DFT (PBEsol) gives MgCd2Hg2S5 [C2/m] an average volume per atom of 20 A^3/atom.
r2SCAN+SOC predicts that RhHfP [Pnma] ((001) biaxial strain, ε = -1.5%) has a density of electronic states g(E) within roughly 0.4 eV on either side of the Fermi level of 0.188 states/eV per atom, a strain energy per atom of 8.452 meV/atom and a half-trace of the in-plane stress tensor (compression negative) of -6.156 GPa.
SG4 gives GaZr4SiC2 [P-6m2] an average volume per atom of 16 A^3/atom.
HSE06 hybrid DFT gives BaPdS2 [Cmcm] (-2% biaxial strain in the (001) plane) a calculated E_g^dir of 1.675 eV, a strain energy per atom of 7.586 meV/atom and a half-trace of the in-plane stress tensor (compression negative) of -2.325 GPa.